Calculations on a Cd dopant on a Zn site (Cd_Zn) in ZnBF₅ in C2/c, No. 15 (1 in 4) with HSE06 yield an a of 7.272 Å, a lattice parameter b of 8.185 Å, a unit-cell edge length c of 7.317 Å, a mean distance between the dopant and its 2 nearest neighbours of 2.090 Å and a volumetric strain based on volume per atom of 4.754 %.